Calculated properties

## Tl₂Sc₂SnSe₆ (space group C2/m, monoclinic)
HSE results
calculated least direct gap: 0.99 eV
calculated band gap with spin-orbit coupling: 0.55 eV
calculated least direct gap with spin-orbit coupling: 0.93 eV

## KGa₃Br₈ (space group C2/m, monoclinic)
HSE results
calculated least direct gap: 4.10 eV
calculated band gap with spin-orbit coupling: 4.04 eV

## Li₂UGeSe₄ (space group P2/m, monoclinic)
HSE results
calculated least direct gap: 1.60 eV

## TlNiInF₆ (space group P312, trigonal)
r2SCAN+U results
calculated least direct gap: 4.65 eV
calculated band gap with spin-orbit coupling: 4.16 eV

## CsLaTeBr₂ (space group Cmcm, orthorhombic)
r2SCAN+rVV10 results
calculated least direct gap: 1.53 eV
calculated band gap with spin-orbit coupling: 1.30 eV

## BaGeP₂ (space group C2/c, monoclinic)
HSE results
calculated least direct gap: 1.46 eV
calculated band gap with spin-orbit coupling: 1.42 eV

## NaMn(SO₄)₂ (space group P-1, triclinic)
r2SCAN+U results
calculated least direct gap: 1.44 eV

## Cu2FeOCl2 (space group Cmc21)
HSE results
calculated least direct gap: 2.51 eV